Computed values

Formula, Case, Functional, Remark, Result
amorphous Si4O5N2, "reaction Si-O + H2 → Si-H + H-O of one molecule with one Si-O bond, mean over 3 typical bonds", r2SCAN on r2SCAN+rVV10 geometries, the same calculation in r2SCAN+rVV10 missed its lab check on reaction energies; a learned potential made the glass; at some sites the attacked bond doesn't fully break, "energy change on reaction, starting from the free gas and the gas-free glass (negative when favoured) 2.15 eV"
the reaction Ti(cyclo[CCHCHCHCH])* → Ti* + cyclo[CCHCHCHCH]* on Si/Ti-terminated C54-TiSi2(131) (axes a < b < c), -, RPBE//rev-vdW-DF2, this method puts whole depositions too far uphill, "energy change of the surface reaction, each species adsorbed on its own 0.55 eV"